Simulation summary

Formula	System	Functional	Remark	Result
GaP	hydrogen in an interstitial position next to oxygen at the phosphorus position (H$_{i}$–O$_{P}$), q = 0	DFT-r2SCAN	-	Q_Ga (Bader, single atom at r = 6.0 Å from the defect centre) 0.80 e
β-Ga$_{2}$O$_{3}$	hydrogen in an interstitial position next to beryllium at the gallium position (H$_{i}$–Be$_{Ga}$), defect charge 0, Ga site with CN = 4, host d(Ga–O) = 1.84–1.87 Å	DFT-r2SCAN	-	Q_Ga (Bader, single atom at r = 3.0 Å from the defect centre) 1.91 e; average Bader charge of 2 Ga atoms 3.6 Å from the defect center 1.90 e; average Bader charge of 2 O atoms 3.6 Å from the defect center -1.31 e; Q_O (Bader, single atom at r = 3.8 Å from the defect centre) -1.30 e
clean GaN(10$\bar{1}$0)	surface Ga atom (bonded to 3 N, and to Cl of the adsorbate; 0.1 Å below the adsorbate-free surface's top heavy atom; Ga-N 1.82 to 1.94 Å, Ga-adsorbate Cl 2.31 Å; one of 2 alike) beside intact adsorbed Si2Cl6, surface coverage 1.01 nm⁻²	r2SCAN on r2SCAN+rVV10 geometries	partly dissociated, with a bond stretched by over 18%; at best metastable, as a reacted form is lower	Bader charge on Ga in the ground state 1.59 e; Q$_{Bader}$ of Ga (final state, incl. core-hole charge) 1.90 e; range of initial-state Ga 2p3/2 core-level shifts among like atoms (max − min) 0.35 eV